Calculated properties

| formula | symmetry | case | functional | remark | result |
|---|---|---|---|---|---|
| pristine W(110) | - | surface W atom (bonded to 10 W, and to 2 C and Ru of the adsorbate; 0.1 Å above the adsorbate-free surface's top heavy atom) beside intact adsorbed RuCp2, adsorbed at an areal density of 0.88/nm² | r2SCAN ΔSCF on r2SCAN+rVV10 geometries | its lab check passed, but had no case like this; partly dissociated, with a bond stretched by over 18% | E_B(W 4f7/2) − E_B(substrate W 4f7/2) -0.02 eV; W 4f7/2 CLS in the initial-state approximation, relative to the substrate peak 0.14 eV; screening component of the substrate-referenced tungsten 4f7/2 binding-energy shift -0.16 eV |
| Si | No. 227 | ordered alloy with N substituting for 1 of 16 Si atoms, charge-neutral Si15N cell with R3m symmetry, sheared on the (111) plane in the [11-2] direction, remaining stresses relaxed to zero | GGA-PBEsol | the structure may change to another form before the highest stress; the cell distorts with no load, and only one orientation of that was followed | τ_true(γ = 11.8%) 1.86 GPa; τ_true(γ = 15.3%) 2.56 GPa; τ_true(γ = 18.8%) 3.10 GPa; τ_true(γ = 22.3%) 3.49 GPa; τ_true(γ = 25.8%) 3.79 GPa; τ_true(γ = 29.3%) 3.93 GPa |
| a-InGaZnO (In:Ga:Zn = 3:2:1) | - | O atom (bonded to 3 In and 2 Zn; 2.32 Å from the defect) at an O vacancy (charge 0; the missing O was bonded to 2 In, 1 Ga and 1 Zn; nearest metals In at 1.7 Å, Ga at 1.8 Å, Zn at 2.2 Å, In at 2.4 Å and In at 3.4 Å) | LAK on r2SCAN geometries | such values missed their lab check; a learned potential made the glass; the sign means little, as η is near 1 | ¹⁷O QCC (C_Q) -1.56 MHz |
| zinc-blende GaAs | - | complex formed by an arsenic vacancy and a tin-for-gallium substitution, charge +1, spin 1/2, about Cs symmetry, nucleus: Ga with 3 As at 2.48 to 2.50 Å, with the most spin | r2SCAN on HSE06 geometries | this charge is never the stable one; the isotropic part lacks core polarization; in a test radical the isotropic part was over 25% off the all-electron value | A_iso(⁶⁹Ga) 1936 MHz; anisotropic part (A∥ − a_iso)/2 of the ⁶⁹Ga hyperfine interaction 67.2 MHz |
| Nb | Im-3m | Re on Nb's site at the 1/2⟨111⟩ edge dislocation, Burgers vector 1/2⟨111⟩, line along ⟨112⟩, glide plane (110), one defect per 8.0 Å of line | r2SCAN on PBEsol geometries | this method missed its lab check in other metals; only the best place tried, as it's hardly bound or is repelled | defect–dislocation interaction energy, with attraction counted as positive -0.10 eV |
| θ-Al2O3 | - | complex formed by a nitrogen-for-oxygen substitution and a hafnium-for-aluminum substitution, ground-state structure at each charge state q | DD-r2SCAN | the supercell may bias an open shell's anisotropy; not checked against measurements | lowest diagonal component of the elastic dipole tensor in its principal axes, for charge state -1 and a Fermi level at the valence band edge (positive if it swells the crystal) 14.3 eV; elastic dipole tensor, middle principal component, q = -1, E_F at VBM, positive if the defect expands the lattice 20.8 eV; elastic dipole tensor, max. principal value (q = -1, E_F at VBM, > 0 for expansion) 22.6 eV |
| sublimation Ga2(tBu)4(CH5N2)2(s) → Ga2(tBu)4(CH5N2)2(g) (CH5N2 has SMILES C[N-]N) | - | hypothetical molecular solid isotypic with the aluminum analogue, ordered approximant of a disordered crystal, P21/c, Z(primitive) = 2 | r2SCAN-D4//rev-vdW-DF2 | the same calculation in rev-vdW-DF2 missed its lab check on differences between like compounds | energy of sublimation in the static-lattice approximation 118.0 kJ mol⁻¹; solid-to-gas enthalpy change at 298 K 115.6 kJ mol⁻¹; D4 vdW part of the vibrationless sublimation energy 84.2 kJ mol⁻¹ |
| a-HfO2 (6.7 OH/nm²) with 6.7 HCl/nm² adsorbed | - | reaction HCl(g) → HCl(surface, split or whole), 1.20 nm² surface cell | RPBE//r2SCAN+rVV10 | not checked against measurements; a rebuilt layer, which a real surface needn't reach; one patch of a glass that a learned potential made | mean energy of reaction for building up this coverage from zero -0.43 eV; mean reaction energy between 5.0 nm⁻² and this coverage -0.19 eV |
| NbSi2 | P6222 | Ni migration by the vacancy mechanism, on Si's site, paired with a vacancy of Si | r²SCAN | not checked against measurements; activation energies built on it missed their lab check | migration energy along [001] 0.78 eV; upper limit on the migration energy for diffusion in all three dimensions 1.10 eV; highest saddle-point energy for solute jumps, relative to the most stable solute–vacancy pair 0.78 eV |
| wurtzite GaN | - | complex formed by a magnesium-for-gallium substitution and an indium-for-gallium substitution, charge 0, spin 1/2, about C1 symmetry, nucleus: N with 3 Ga at 1.91 Å and 1 Mg at 2.05 Å, with the most spin | r2SCAN on HSE06 geometries | may not be the lowest state of this charge; the cell is far too small for this state; sensitive to the k-mesh | ¹⁴N quadrupole coupling constant e²qQ/h -1.58 MHz; integrated spin magnetization in the atom's Voronoi volume 0.060 electrons |
| Zr migration along the Σ5 (210)[001] symmetric tilt grain boundary in fcc Rh | - | - | r²SCAN | this method missed its lab check | total activation energy for diffusion along [001] 2.27 eV; total activation energy for diffusion along [1-20] 2.57 eV; activation energy difference relative to bulk diffusion, along the easiest direction -1.20 eV; activation enthalpy of s·δ·D_gb relative to volume diffusion, lowest-energy direction -1.81 eV |
| α-cristobalite SiO2(101) slab with single (Q3) silanols at a coverage of 4.9 nm⁻² | - | N atom (in a molecule with no bond to the surface; bonded to 2 H and C; accepting an H bond from O, donating an H bond to O) of intact adsorbed tBuNH2, adsorbed at an areal density of 0.61/nm² | r2SCAN on r2SCAN+rVV10 geometries | - | initial-state Bader charge of N (no core hole) -1.16 e; Bader charge of N with the core hole (hole charge included) -1.23 e; change in adsorbate Bader electron population from the ground state to the core-hole state (overestimates electron transfer) 0.13 |